Task: estimate the rev-vdW-DF2 result for the reaction Mo((CH3)3CN)2N* → Mo((CH3)3CN)2* + N* on Mo/N-terminated β-Mo2N(001) (remark: the program warned about an electronic state).
Answer: Mo-N distance in the transition state (breaking bond) 3.31 Å, magnitude of the transition state's imaginary frequency (rigid slab) 86 cm-1, net Bader charge on the adsorbate in the transition state -1.63 e and zero-point correction to the forward barrier -0.03 eV